Simulation summary

r2SCAN on HSE06 geometries run on diamond cubic Si (space group Fd-3m), manganese–gold complex (Mn_i–Au_Si), charge 0, spin 2, about Cs symmetry, nucleus: Au with 4 Si at 2.33 to 2.47 Å and 1 Mn at 2.54 Å, part of the defect, 2.54 Å from the atom with the most spin (remark: transition-metal guests' couplings missed their lab check; sensitive to the k-mesh; rough, as it's sensitive to the k-mesh; the orbital term is left out, and may be large) finished: ¹⁹⁷Au Fermi contact term a_iso = 9.27 MHz, dipolar part T of the ¹⁹⁷Au hyperfine coupling (A∥ = a_iso + 2T) = -2.97 MHz
DD-PBE0 on HSE06 geometries run on C (space group Fd-3m), Au on C's site, charge +1, spin 1, about C3v symmetry, nucleus: Au with 7 C at 1.90 to 2.52 Å, part of the defect and with the most spin (remark: transition-metal guests' couplings missed their lab check; the orbital term is left out, and may be large) finished: ¹⁹⁷Au Fermi contact term a_iso = -58.7 MHz, dipolar part T of the ¹⁹⁷Au hyperfine coupling (A∥ = a_iso + 2T) = -21.6 MHz
hybrid DFT (HSE06) run on rutile SnO2 (space group P42/mnm), Au on Sn's site, charge -1, spin 1, about D2h symmetry, nucleus: Au with 6 O at 2.13 to 2.16 Å, part of the defect and with the most spin (remark: transition-metal guests' couplings missed their lab check; the ground state is unsure; the orbital term is left out, and may be large) finished: ¹⁹⁷Au Fermi contact term a_iso = -143 MHz, dipolar part T of the ¹⁹⁷Au hyperfine coupling (A∥ = a_iso + 2T) = -2.23 MHz
r2SCAN on HSE06 geometries run on 4H-SiC, gold atom occupying a silicon lattice site, 4H polytype, charge -2, spin 1/2, on the hexagonal site of Si, about Cs symmetry, nucleus: Au with 4 C at 2.14 to 2.17 Å, part of the defect and with the most spin (remark: transition-metal guests' couplings missed their lab check; the orbital term is left out, and may be large) finished: ¹⁹⁷Au Fermi contact term a_iso = -56.5 MHz, dipolar part T of the ¹⁹⁷Au hyperfine coupling (A∥ = a_iso + 2T) = 19.9 MHz
hybrid DFT (HSE06) run on wurtzite AlN, gold atom occupying an aluminum lattice site, charge +1, spin 3/2, about C3v symmetry, nucleus: Au with 4 N at 2.11 to 2.12 Å, part of the defect and with the most spin (remark: transition-metal guests' couplings missed their lab check; the orbital term is left out, and may be large) finished: ¹⁹⁷Au Fermi contact term a_iso = -134 MHz, dipolar part T of the ¹⁹⁷Au hyperfine coupling (A∥ = a_iso + 2T) = -0.41 MHz